First-principles data

Within DFT (r2SCAN), Mn4PbSb3 (No. 63) is found to have a net spin moment of 1.84 μB per atom.

AgCaO2 (No. 12) was studied in DFT (r2SCAN), where its net spin moment equals 0.00 μB per atom.

Within r2SCAN+U, tavorite-type Li2V(PO4)F is found to have a net spin moment of 0.00 μB per atom.

V2TeI2 (No. 164) was studied in r2SCAN+rVV10, where its net spin moment equals 0.00 μB per atom.

CsBa2TaW2O8N2 (No. 123) was studied in DFT (PBE), where its net spin moment equals 0.00 μB per atom.

Within r2SCAN+rVV10, Ra2HgBi2 (No. 139) is found to have a net spin moment of 0.00 μB per atom.

K2MnCl5 (No. 62) was studied in r2SCAN+U, where its net spin moment equals 0.00 μB per atom.

Rh2Ge (I4/mmm) was studied in DFT (r2SCAN), where its net spin moment equals 0.00 μB per atom.

RbHoS2 (No. 166) was studied in r2SCAN+rVV10 (remark: 4f moments left out), where its net spin moment equals 0.00 μB per atom.

BaAg2GeS4 (No. 121) was studied in hybrid DFT (HSE06), where its net spin moment equals 0.00 μB per atom.

Within r2SCAN+rVV10, K2LiVBr6 (No. 12) (remark: the magnetic order is undecided) is found to have a net spin moment of 0.00 μB per atom.

Within r2SCAN+rVV10, Mn6As2Se3 (No. 160) is found to have a net spin moment of 0.00 μB per atom.

Within DFT (r2SCAN), ReTc2O6 (No. 4) is found to have a net spin moment of 0.10 μB per atom.

HfZr5Rh3 (Fmmm) was studied in DFT (r2SCAN), where its net spin moment equals 0.00 μB per atom.

Within DFT (PBE), lead iodide (PbI2) (No. 64) is found to have a net spin moment of 0.00 μB per atom.

SiH2Se (No. 52) was studied in r2SCAN+D4, where its net spin moment equals 0.00 μB per atom.